arsenic (As), atomically thin sheet, +3% in-plane uniaxial strain perpendicular to the shortest lattice vector / LDA / calculated smallest direct gap: 0.293 eV